Sc3Mg4Al (Immm); r2SCAN meta-GGA; bulk resistivity times mean free path along the axis where the product is largest 23.4 ×10⁻¹⁶ Ω m²
CoFe2Se4 (C2/m); r2SCAN meta-GGA; bulk resistivity times mean free path along the axis where the product is largest 149 ×10⁻¹⁶ Ω m²
Nb12Sn3Sb (Pmmm); r2SCAN meta-GGA; bulk resistivity times mean free path along the axis where the product is largest 13.5 ×10⁻¹⁶ Ω m²
Y3Ni4Ga4 (Immm); r2SCAN meta-GGA; bulk resistivity times mean free path along the axis where the product is largest 30.1 ×10⁻¹⁶ Ω m²; spin polarization P of the electric current 14 %
TaMo5 (P4/mmm); r2SCAN meta-GGA; bulk resistivity times mean free path along the axis where the product is largest 8.17 ×10⁻¹⁶ Ω m²
La2Ni5Zn2 (R-3m); r2SCAN meta-GGA; bulk resistivity times mean free path along the axis where the product is largest 22.1 ×10⁻¹⁶ Ω m²
LaNiRhIn2 (P4/nmm); r2SCAN meta-GGA; bulk resistivity times mean free path along the axis where the product is largest 25.4 ×10⁻¹⁶ Ω m²
TiVGeN (P-3m1); r2SCAN meta-GGA; bulk resistivity times mean free path along the axis where the product is largest 22.7 ×10⁻¹⁶ Ω m²